RuNiGeSi [P21] by AM05 (remark: doubtful: it includes the strain energy of another functional's geometry) => E_form -0.53 eV per atom